Calculated properties

| Compound | Case | Method | Remark | Bond length averaged over the stretching bonds [angstrom] |
|---|---|---|---|---|
| α-cristobalite SiO2(101) with 4.9 single silanols per nm² | band of the Si-O stretch of OH bonded to Si and Zr (one mode per cell) at the reacting site after the step O-SiMe3* + ZrCl4 → O-ZrCl3* + SiMe3Cl (earlier: SiMe3(NMe2) binds at O-H and loses NMe2 as HNMe2), 1.6 nm² cell | DFT-PBEsol | the product may have lower forms | 1.681 |